Compound	Symmetry	Case	Functional	Remark	Result
Fe3Sn	-	(10-10)-oriented film, thickness ~9 Å, Ga replacing the outermost Sn atoms	r2SCAN	-	density of states within about 0.2 eV of the Fermi level 0.638 states/eV per atom; spin polarisation near the Fermi level -35.51 %; largest spin moment on one atom 2.829 μB
(001) Al2CoRu2 surface	I4/mmm	thickness t = 7.0 Å	HSE06	doubtful: it includes the strain energy of another functional's geometry	surface energy 1.31 J/m²
Cd2Zn3S2Se3	R3m	(11-20) surface, 8.0 Å film	HSE06	-	calculated band gap 2.70 eV
I4InLiO12	-	tin atom occupying an iodine lattice site (site 2 of 2) in a sheet, site fraction 1/8	LDA	doubtful	ionization potential 7.26 eV
CaGe2N2Sr	P2_1/m	-	LDA	doubtful: it includes the strain energy of another functional's geometry	formation energy -0.86 eV per atom
MgHgZn4S6	P3m1	neutral Mg-on-Zn antisite (site 4 of 4), 36-atom cell, from the pure elements	MACE-MPA-0 (machine-learned potential)	-	formation energy -1.22 eV
CoMnS3	P2_1/m	-	r2SCAN	doubtful	formation energy -0.68 eV per atom
AlGaIn4P6	P3m1	neutral indium-site vacancy (site 1 of 4), 48 atoms/cell	r2SCAN	-	mean outward shift of the defect site's first shell of neighbours -0.226 Å; largest shift of a host atom 0.270 Å